First-principles data

## Li9Sr2Ga8 (space group R-3m)
r2SCAN results
magnetization M: 0.00 μB/atom